DFT results

Calculations on 3-atom Co cluster on α-cristobalite SiO2(101) with 4.9 Cl per 100 Å² (best structure from the search, no reaction with the substrate) with rev-vdW-DF2 (remark: the same calculation in r2SCAN+rVV10 missed its lab check; may include a change of the surface itself; rests on an intact structure that is metastable against reacting with the surface; a cluster reacted with the surface in this method; the flat form may be barely stable, or a saddle) yield an energy per atom relative to the bulk metal of 3.07 eV and a binding energy per atom against free atoms (positive if bound) of 2.10 eV. With rev-vdW-DF2, we obtain for W6 cluster adsorbed on the clean (001) surface of monoclinic WO3 (best structure from the search, no reaction with the substrate) (remark: the same calculation in r2SCAN+rVV10 missed its lab check; rests on an intact structure that is metastable against reacting with the surface) an energy per atom relative to the bulk metal of 2.04 eV, a binding energy per atom against free atoms (positive if bound) of 6.69 eV and an energy to split into adsorbed clusters of 3 and 3 atoms of 1.10 eV.